Computed values

Compound & Symmetry & Case & Theory & Remark & Result \\
\hline
rearranged form of amorphous Al2O3 with OH, then modified (added HCl: 0.9 per nm²) & - & recoil ejection of Cl from the surface, kick along the outward normal to the Cl atom, which has 1 Cl-Al bond to the surface and lies 0.34 Å below the highest atom, 1.11 nm² cell at 0 K & r²SCAN & not checked against measurements; a learned potential made the glass & vertical dissociation energy for removing a neutral chlorine atom at fixed geometry 5.52 eV \\
amorphous In-Zn oxide (In:Zn = 2:1) & - & In atom (bonded to 5 O; 2.89 Å from the defect) at an O vacancy holding one H (charge +1; as H on metal; the missing O was bonded to 3 In and 1 Zn; nearest metals In at 2.3 Å, In at 2.4 Å, In at 2.4 Å, Zn at 2.7 Å and In at 2.9 Å) & LAK on r2SCAN geometries & such values missed their lab check, which had only other elements; a learned potential made the glass; the structure isn't a minimum in HSE06; includes a lasting rearrangement of the glass & C_Q (e²qQ/h) of ¹¹⁵In 170 MHz \\
β-Si3N4(0001) with 6.0 OH and 6.0 NH per nm² & - & Al atom (bonded to 3 C, and to O of the surface) of intact adsorbed AlMe3, coverage 0.67 per nm² & HSE06 ΔSCF on r2SCAN+rVV10 geometries & not checked against measurements; the surface is metastable, as it has a lower form & Al 2p3/2 binding energy shift relative to Al bonded to 3 C in gas-phase trimethylaluminum -1.48 eV \\
threefold-coordinated Ge atom with one dangling bond and three Ge neighbours, near the interface between SiO₂ and Ge(001) & - & 1.1 Å into the Ge from interface 2, total charge 0, reaction: Ge• + HF → Ge-F + H & r²SCAN & one path at one site in one model; not checked against measurements & initial-state energy relative to the isolated neutral dangling bond and gas-phase HF -0.40 eV; final-state energy relative to the isolated neutral dangling bond and gas-phase HF 1.43 eV; reaction energy from isolated reactants to isolated products 1.50 eV \\
InGaZnO₄ & - & O primary knock-on atom (PKA), layered, Ga/Zn ordered, cell edges b < a < c, bound to 2 Ga and 2 Zn, 182 atoms in the cell, 0 K, PKA direction [-0.03 -1 -0.16] (44° from the nearest bond direction), aimed 0.7 Å wide of the Ga atom 3.9 Å ahead, one 17.2 eV recoil trajectory & PBEsol on r2SCAN geometries & not checked against measurements; may be off, as a trajectory didn't conserve energy well; may depend on the k-points and the cell's size & max. PE over trajectory frames (perfect lattice taken as zero) 11.17 eV \\
isolated Pt atom adsorbed on the basal plane of single-layer 1T-HfSe₂ & - & - & HSE06//r2SCAN+rVV10 & the same calculation in r2SCAN+rVV10 missed its lab check on barriers & surface migration energy by the hopping mechanism, easiest direction 0.633 eV \\
amorphous mixed oxide of indium, gallium and zinc in the atomic proportions 1:3:2 & - & Ga atom (bonded to 4 O at 1.80 to 1.90 Å), melt-quench model no. 6, without defects & r2SCAN with semicore states & such values missed their lab check; a learned potential made the glass; the sign means little, as η is near 1 & ⁷¹Ga C_Q -17.1 MHz \\
bare monoclinic HfO2(001) & - & F atom (bonded to B, and to Hf of the surface; F-B 1.45 Å, F-surface Hf 2.29 Å) of intact adsorbed BF3, coverage 0.95 per nm² & r2SCAN ΔSCF on r2SCAN+rVV10 geometries & its lab check passed, but had no case like this; the surface is metastable, as it has a lower form; partly dissociated, with a bond stretched by over 18%; at best metastable, as a reacted form is lower; a bond of the surface opens & F 1s core ionization energy (relative to the vacuum level of the surface with no adsorbate, calibrated using one experimental peak) 692.20 eV \\
bare GaN(10-10) & - & ordered monolayer of C6H6O (R-OH → RO* + H*, R = phenyl, H* on a surface anion), 4.06 molecules per nm², 2 per cell & rev-vdW-DF2 & this kind of calculation missed its lab check & film thickness from the topmost atom of the uncoated substrate to the topmost atom of the monolayer, ignoring hydrogen 4.5 Å \\
monoclinic ZrO₂ & - & aluminum-on-zirconium substitution neighboring a scandium-on-zirconium substitution, charge -1, spin 1/2, about C1 symmetry, nucleus: Zr with 7 O at 2.05 to 2.31 Å, 2.31 Å from the atom with the most spin & PBEsol on HSE06 geometries & this charge is never the stable one; the isotropic part is numerically unsure by about 3 MHz; the isotropic part lacks core polarization & isotropic component of the ⁹¹Zr hyperfine tensor 8.18 MHz \\
subsurface O interstitial in Ru(101̄1) & - & oxygen overlayer of 4.5 atoms/nm² (3 per cell), most loosely bound atom at its most stable interstitial site within a depth of 2.15 Å, others left adsorbed & rev-vdW-DF2 & - & lowest of three vibrational eigenfrequencies with only the O atom free to move 483 cm^-1; O vibrational frequency (second highest of three modes, frozen lattice) 572 cm^-1; O vib. freq. (fixed host, max. of 3 modes) 691 cm^-1 \\
monoclinic Ga₂O₃ & - & fluorine-on-oxygen substitution neighboring an iron-on-gallium substitution, charge +1, spin 5/2, on the O site with 3 Ga at a mean 1.91 Å and the Ga site with 6 O at a mean 2.00 Å, about C1 symmetry, nucleus: Fe with 5 O at 1.93 to 2.10 Å and 1 F at 2.19 Å, part of the defect and with the most spin & HSE & transition-metal guests' couplings missed their lab check; the orbital term is left out, and may be large & ⁵⁷Fe isotropic HFC constant -19.9 MHz; axial component T of the ⁵⁷Fe hyperfine tensor (A∥ = a_iso + 2T) 0.15 MHz \\
reaction HCOOH* → HCO* + OH* on Mo(321) precovered with 2.4 (Cp) per nm² & - & slab cell with a surface area of 1.67 nm² & RPBE//rev-vdW-DF2 & the layer has a lower arrangement that the search missed; any barrier to entering the layer is left out & transition-state energy relative to the gas-phase reactant -0.39 eV \\
diamond cubic Si & Fd3̄m, cubic & germanium at a substitutional site neighboring the chlorine interstitial, net spin moment: 0 μB for charge +1, 1 μB for charge 0 & r²SCAN & the pair isn't bound at some charges; depends on the cell's size; such values missed their lab check & emission linewidth at 0 K for hole capture by the 0 charge state 0.06 eV \\
bare TiN(100) & - & surface N atom (bonded to 5 Ti, and to Hf of the adsorbate; 0.1 Å above the adsorbate-free surface's top heavy atom) beside the adsorbed product of the step Hf(NMe2)3* → Hf(NMe2)2* + NMe2* (earlier: Hf(NMe2)4 dissociates at its bond to NMe2), coverage 0.86 per nm² & r2SCAN+rVV10 & the program warned about the relaxation's electronic state; the product may have lower forms & shortest N–Ti bond length 2.07 Å; maximum bond distance r_max(N–Ti) 2.25 Å; r(N_surf–Hf_ads) 2.05 Å \\
w-AlN & - & platinum-on-aluminum substitution, charge +2, spin 1/2, about Cs symmetry, nucleus: Al with 4 N at 1.87 to 1.96 Å, 3.25 Å from the atom with the most spin, mean of 2 alike & HSE & - & quadrupole coupling constant C_Q(²⁷Al) 5.77 MHz; nuclear quadrupole coupling asymmetry η 0.48; local spin population from Voronoi analysis 0.002 electrons; s-orbital spin population in the atom's PAW sphere 0.001 electrons; site-projected net spin of p character (PAW sphere) 0.001 electrons \\
cubic BN & - & antisite boron on the nitrogen sublattice, charge 0, spin 1, about Cs symmetry, nucleus: N with 4 B at 1.54 to 1.58 Å, 2.57 Å from the atom with the most spin, mean of 2 alike & PBEsol on HSE06 geometries & the ground state is unsure & isotropic ¹⁴N hfcc 3.46 MHz; ¹⁴N dipolar HFCC A_dip (A∥ = A_iso + 2A_dip) 1.50 MHz; ¹⁴N quadrupole coupling constant e²qQ/h -0.25 MHz; local spin population from Voronoi analysis 0.053 electrons \\
C_O + H near the a-Al₂O₃/bixbyite-In₂O₃(001) interface & - & 6.2 Å inside the bixbyite In₂O₃ layer, measured from interface 1 & HISS & one site in one model; a nearby site is lower; a lower state of another sort isn't counted; includes a wider rearrangement of the stack; an unsure charge correction; not checked against measurements & E_b(H) at constant q = +4 (vs. free H atom, E_b > 0 means bound) 1.81 eV \\
amorphous HfO₂ on an amorphous In₂O₃ substrate & - & O atom (bonded to 1 H at 0.96 Å and 2 In at 2.17 to 2.27 Å; bonded to the added H; 2.7 Å into the amorphous In2O3 from the interface) at an In vacancy with added 3 H (charge +6; 3.0 Å into the amorphous In2O3 from the interface) in a stack & r2SCAN ΔSCF on HSE06 geometries & atoms' shifts narrowly missed their lab check; one small model of the interface; includes a wider rearrangement of the stack; an unsure alignment & O 1s chemical shift from the average binding energy in the bulk-like region of the amorphous In₂O₃ in the absence of the defect 1.85 eV \\
SiO₂ on pseudomorphic Si₀.₅Ge₀.₅(001) with the in-plane lattice constant of Si & - & Si dangling bond (backed by two Si and one Ge, a centre of the Pb family) near the interface, 0.9 Å into the Si0.5Ge0.5 from interface 1, total charge 0, reaction: Si-F + H2O → Si-OH + HF & HSE & one path at one site in one model; the reactants have a lower arrangement; not checked against measurements & energy of the initial state with respect to a lone neutral passivated site and a free H₂O molecule 0.22 eV \\
TaN & P6̄2m, hexagonal & migration of the phosphorus interstitial, P on the N site with that atom kicked out in the ground state, along the fastest diffusion direction, [001] & RPBE + harmonic transition-state theory on rescaled r2SCAN geometries and vibrations & not checked against measurements; the small cell strains the interstitial, raising its energy; the small cell strains the saddle, raising its energy; one saddle of the network is mostly a move of host atoms, with an assumed prefactor; a lower path may have been missed; most of the impurity would be trapped at vacancies, so a measured diffusivity would be lower & log₁₀[D(100 °C)/(m² s⁻¹)] -66.0; log₁₀[D(400 °C)/(m² s⁻¹)] -39.9; log₁₀[D(800 °C)/(m² s⁻¹)] -27.8; apparent activation energy of the diffusion coefficient at 400 °C 4.33 eV; log10 of the diffusion pre-exponential factor D_0 (m²/s) at 400 °C -7.5 \\
Ta & Im3̄m, cubic & Ta-site Ag impurity at the mixed dislocation (b = 1/2⟨111⟩, character angle 71°), 1/2⟨111⟩(110) slip system, dislocation line along ⟨111⟩, one defect every 8.5 Å along the dislocation & GGA-PBEsol & - & nearest-neighbor distance of Ag at the dislocation core 2.63 Å; Löwdin Q(Ag), core site 0.68 e; distance r from the core center, most stable site 1.4 Å; Voronoi excess volume of its most favourable core site before segregation -4.4 % \\
CoSi₂ & Fm3̄m, cubic & Ga randomly substituted for Si, c = 2.9/100 per lattice site, or 4% relative to Si sites only, static ions, directional average & r2SCAN + Kubo-Greenwood on PBEsol geometries & the extrapolation to zero broadening is over 20% unsure & ρ_0 4.2 micro-ohm cm; residual resistivity per unit defect concentration 1.4 μΩ cm per % of sites \\
the gas-phase protolysis AlH(CH3)2 + (CH3)3CNH2 → Al((CH3)3CNH)(CH3)2 + H2 & - & - & ωB97M-V//ωB97X-D3(BJ) & - & reaction enthalpy ΔH_r (298 K) -84.8 kJ/mol; ΔG of reaction at 100 °C and 1 bar -62.1 kJ/mol; ΔG of reaction at 200 °C and 1 bar -56.0 kJ/mol; ΔG of reaction at 300 °C and 1 bar -50.2 kJ/mol; ΔG of reaction at 400 °C and 1 bar -44.5 kJ/mol \\